Computed values

CaSe (100) [Fm3̄m]/SiC (110) [F4̄3m] heterojunction by r²SCAN+rVV10 with HSE06 band edges -> VBO (film − the substrate) 0.129 eV, CBO (film − the substrate) 0.752 eV
HfO₂ (001) [P4₂/nmc]/BaSnO₃ (100) [Pm3̄m] heterojunction by r²SCAN+rVV10 with HSE06 band edges -> VBO (film − the substrate) -0.954 eV, CBO (film − the substrate) 2.77 eV